Calculated properties

corundum (aluminum oxide), F-Ge pair (F_O–Ge_Al), charge +1, spin 1/2, about C1 symmetry, nucleus: Ge with 5 O at 1.88 to 2.13 Å, part of the defect and with the most spin by hybrid DFT (HSE06) (remark: this charge is never the stable one) -> ⁷³Ge quadrupolar coupling constant 23.6 MHz, asymmetry parameter η 0.77, ∫(ρ↑ − ρ↓) dV over the atom's Voronoi cell 0.445 electrons, PAW-sphere s spin population of the atom 0.338 electrons, integrated p spin density inside the atomic PAW sphere 0.096 electrons, atomic d spin population ρd (PAW sphere) 0.003 electrons
baddeleyite (zirconium dioxide), Ge-Sr pair (Ge_Zr–Sr_Zr), charge -1, spin 1/2, about C1 symmetry, nucleus: Ge with 6 O at 1.85 to 2.05 Å, part of the defect, 2.92 Å from the atom with the most spin by r²SCAN on HSE06 geometries (remark: this charge is never the stable one) -> ⁷³Ge quadrupolar coupling constant 8.87 MHz, ∫(ρ↑ − ρ↓) dV over the atom's Voronoi cell -0.005 electrons
rutile germania [P4_2/mnm, No. 136], Mn-on-Ge substitution (Mn_Ge), charge -1, spin 2, about D2h symmetry, nucleus: Ge with 6 O at 1.85 to 1.93 Å, 2.86 Å from the atom with the most spin, mean of 2 alike by r²SCAN on HSE06 geometries -> ⁷³Ge quadrupolar coupling constant -21.1 MHz, ∫(ρ↑ − ρ↓) dV over the atom's Voronoi cell 0.006 electrons
hexagonal La2O3 [P-3m1], Ge on La's site next to Ge on La's site, charge +1, spin 1/2, about C1 symmetry, nucleus: Ge with 3 O at 1.80 to 1.87 Å, part of the defect and with the most spin by hybrid DFT (HSE06) (remark: this charge is never the stable one) -> ⁷³Ge quadrupolar coupling constant -27.5 MHz, asymmetry parameter η 0.26, ∫(ρ↑ − ρ↓) dV over the atom's Voronoi cell 0.494 electrons, PAW-sphere s spin population of the atom 0.175 electrons, integrated p spin density inside the atomic PAW sphere 0.158 electrons, atomic d spin population ρd (PAW sphere) 0.006 electrons
wurtzite aluminum nitride [P6_3mc, No. 186], Ge-Zr pair (Ge_Al–Zr_Al), charge +1, spin 1/2, about Cs symmetry, nucleus: Ge with 4 N at 1.85 to 1.89 Å, part of the defect, 3.35 Å from the atom with the most spin by r²SCAN on HSE06 geometries (remark: this charge is never the stable one) -> ⁷³Ge quadrupolar coupling constant 11.8 MHz, ∫(ρ↑ − ρ↓) dV over the atom's Voronoi cell 0.026 electrons